## L12 ScIn₃(111), t_film = 5.1 Å
GGA-PBEsol results
work function: 3.8 eV